DFT results

DFT-HSE06 predicts that Cd3In2Br8 (C2/m) has a theoretical least direct gap of 3.13 eV and a theoretical band gap with spin-orbit coupling of 3.02 eV.
DFT-r2SCAN gives La<sub>2</sub>O<sub>6</sub>RhSc (#14) an energy of formation of -3.12 eV/atom.